Calculated properties

| crystal | system | theory | remark | result |
|---|---|---|---|---|
| gaseous InMe2(Me-amd) | name: (N,N'-dimethylacetamidinato)dimethylindium | PBE0-D3(BJ)//ωB97X-D3(BJ) | not checked against measurements; the ion is at best metastable | adiabatic electron affinity (rearranged anion) -0.35 eV; anion vertical detachment energy (after anion rearrangement) 1.75 eV |
| gaseous Zr(NEt2)4 | name: tetrakis(diethylamido)zirconium | ωB97M-V//ωB97X-D3(BJ) | not checked against measurements; more diffuse functions might bind the anion more; the ion is at best metastable | AEA -0.28 eV; first VDE of the corresponding monoanion 0.05 eV |
| gaseous WH2F3 | name: trifluorodihydridotungsten | CCSD(T)//ωB97X-D3(BJ) | not checked against measurements; a ground state's spin is unsure | AEA 2.27 eV; first VDE of the corresponding monoanion 2.55 eV |
| gaseous VCp | name: (cyclopentadienyl)vanadium | ωB97M-V//ωB97X-D3(BJ) | not checked against measurements; a ground state's spin is unsure | AEA 0.37 eV; first VDE of the corresponding monoanion 0.33 eV |
| gaseous Ru(PhEt)(chd) | name: (1,3-cyclohexadiene)(ethylbenzene)ruthenium | ωB97M-V//ωB97X-D3(BJ) | not checked against measurements; the ion is at best metastable | AEA -0.63 eV; first VDE of the corresponding monoanion 0.22 eV |
| gaseous guan | name: the neutral radical of the N,N'-diisopropyl-2-dimethylamidoguanidinato ligand | B2GP-PLYP-D3(BJ)//ωB97X-D3(BJ) | - | AEA 2.09 eV |
| gaseous SbCl(NMe2) | name: chloro(dimethylamido)antimony | ωB97M-V//ωB97X-D3(BJ) | not checked against measurements | AEA 1.57 eV |
| gaseous C7H21O4Si4 (SMILES C[Si]1O[Si](C)(C)O[Si](C)(C)O[Si](C)(C)O1) | - | ωB97M-V//ωB97X-D3(BJ) | not checked against measurements | AEA 1.53 eV |